Simulation summary

AlRuCo (F-43m, No. 216) | PBEsol | magnetic moment 0.70 μB per atom
Ti2ZrSr3O9 (P4/mmm, No. 123), -1% biaxial strain in the (110) plane | r2SCAN | electron effective mass 0.68 electron masses
TiSiC2 (P3m1, No. 156), -2% biaxial strain in the (0001) plane | PET-OMat-S (machine-learned potential) (remark: without LO-TO splitting) | highest zone-center phonon 747 cm⁻¹
TaSi3C4 (P3m1, No. 156) | SevenNet-0 (machine-learned potential) | shear modulus (Hill average) 93.34 GPa | Young's modulus (Hill average) 242.2 GPa | elastic constant C11 329.7 GPa | elastic constant C12 126.6 GPa | elastic constant C13 130.1 GPa | elastic constant C33 365.1 GPa
CuLi2ClBr2 (P3m1, No. 156) | PBE (remark: doubtful) | mean distance to the nearest neighbour 2.550 Å
HfGeO4 (P2/c, No. 13) | rSCAN (remark: doubtful) | hole mass (harmonic mean over directions) 1.737 m_e
ZnHgCdSe3 (P3m1, No. 156) | PET-MAD-S 1.6 (machine-learned potential) (remark: without LO-TO splitting) | highest zone-center phonon 214 cm⁻¹
Al5PAs4 (R3m, No. 160), -1% biaxial strain in the (0001) plane | PBEsol | strain normal to the (0001) plane 0.553 %
TaNb2TiCo8 (P3m1), +0.5% uniaxial strain along [0001] | PBE | density of states within about 0.4 eV of the Fermi level 1.491 states/eV per atom | spin polarisation near the Fermi level -9.54 % | largest spin moment on one atom 0.801 μB | energy relative to the unstrained cell 0.314 meV/atom | uniaxial stress, positive in tension 1.497 GPa
Ti3Hf2N5 (R-3m, No. 166), +2% uniaxial strain along [0001] | PBEsol | density of states within about 0.2 eV of the Fermi level 0.391 states/eV per atom | energy relative to the unstrained cell 4.726 meV/atom | uniaxial stress, positive in tension 7.641 GPa
MoTaS3Se (P3m1, No. 156) | rev-vdW-DF2 | volume 19.3 Å³ per atom
WCuBa2Se6 (I4/m, No. 87) | LAK | computed band gap 0.00 eV
FeMnNi (Fmm2), +2% uniaxial strain along [100], other dimensions held | PBE | computed band gap 0.00 eV
TaTiHf2O8 (P2/m, No. 10) | SevenNet-l3i5 (machine-learned potential) | shear modulus (Hill average) 80.11 GPa | Young's modulus (Hill average) 210.0 GPa | Poisson's ratio (Hill average) 0.311 | longitudinal speed of sound in a polycrystal 5.986 km/s | transverse speed of sound in a polycrystal 3.138 km/s | elastic Debye temperature 454.6 K
TiF2Cl2 (Cmmm, No. 65), +1% biaxial strain in the (010) plane | CHGNet 0.3.0+D3(BJ) (machine-learned potential) | energy relative to the unstrained cell 1.674 meV/atom | mean in-plane stress, positive in tension 1.122 GPa
AlTi4SiC2 (Pm, No. 6), at 20 GPa | PBEsol | lattice constant a 4.571 Å | lattice constant b 2.910 Å | lattice constant c 7.152 Å | density 4.759 g/cm³ | mean distance to the nearest neighbour 2.104 Å